Simulation summary

crystal	symmetry	functional	remark	formation energy from the elements [eV atom⁻¹]	lab value
cubic Mg2Ge	-	HSE06 hybrid DFT	-	-0.3	formation enthalpy = -115.2 kJ/mol, or -0.398 eV/atom (cubic, 298 K)
Ba2AuSb	Amm2, no. 38	rVV10	doubtful: it includes the strain energy of another functional's geometry	-0.9	-
Sn2In2STe4	P-3m1, no. 164	r2SCAN+rVV10	-	-0.4	-
LaInAl	P63/mmc	HSE06 hybrid DFT	doubtful: it relaxed to a cell whose proportions differ from the given one's by over 8%	-0.6	-
Zr4Se3S5	Cm	HSE06+D3(BJ)	-	-1.7	-
MoNiGa	Imma, no. 74	optB86b-vdW	doubtful: it includes the strain energy of another functional's geometry	-0.2	-
LiCa2AgCl6	R3, no. 146	PBEsol+D3(BJ)	-	-2.1	-
In3SiCN3	Pm	SCAN+rVV10	-	-0.2	-
MoRh2Al	P4/mmm, no. 123	DFT-LDA	doubtful: it includes the strain energy of another functional's geometry	-0.6	-
ordered Ga0.75Al0.25P0.5As0.5	R3m, no. 160	DFT (PBEsol)	-	-0.4	-
Ge2GaSbSe5	R3m	r2SCAN+rVV10	-	-0.3	-
RbZn4P2As	P4/mmm	PBEsol+SOC	-	-0.3	-
In3PAsSb	C222	rev-vdW-DF2	doubtful: it includes the strain energy of another functional's geometry	-0.1	-
ScNiRh2B2	Cccm, no. 66	PET-OMat-S (machine-learned potential)	-	-0.6	-
BaAu2Ge2	I4/mmm, no. 139	HSE06 hybrid DFT	-	-0.5	-
Mg3Pt2Cu	P4/mmm	rSCAN	-	-0.6	-
Cs2CuAuI6	I4/mmm, no. 139	r2SCAN meta-GGA	-	-1.0	-
ordered AlAs0.8Sb0.2	I-4m2, no. 119	PBEsol+D3(BJ)	doubtful: it includes the strain energy of another functional's geometry	-0.3	-
AlB3P4	Cm, no. 8	RPA@r2SCAN	-	-0.3	-
W2TiSi2C5	R3m	HSE06 hybrid DFT	-	0.2	-
ordered Sc0.5In0.25Al0.25N	P2/m, no. 10	DFT-LDA	-	-1.5	-
ScIn2Al	P4/mmm, no. 123	rVV10	-	-0.3	-
NaRuF6	R-3	SevenNet-l3i5 (machine-learned potential)	doubtful: it relaxed to a cell whose proportions differ from the given one's by over 8%	-2.1	-
Cu3Au-type PdCu3	-	r2SCAN+rVV10	-	-0.1	-
Al2Ga2N2AsSb	Pmm2	mBEEF	-	-0.4	-
Ti4MoWAl6	C2/m	r2SCAN meta-GGA	-	-0.4	-
Mo2Ru3Ag2Rh	Amm2	r2SCAN+SOC	-	0.3	-
AgZnSO4F	C2/c	optB88-vdW	doubtful: it includes the strain energy of another functional's geometry	-1.5	-
ordered In0.75Al0.25N	R3m, no. 160	DFT-LDA	doubtful: it includes the strain energy of another functional's geometry	-0.5	-
LiCdPSe4	I-4, no. 82	r2SCAN meta-GGA	-	-0.6	-
δ-TaNi3	-	rMS-RPBEl	doubtful: it includes the strain energy of another functional's geometry	-0.4	-
YLuSi2O7	C2, no. 5	AM05	doubtful: it includes the strain energy of another functional's geometry	-3.4	-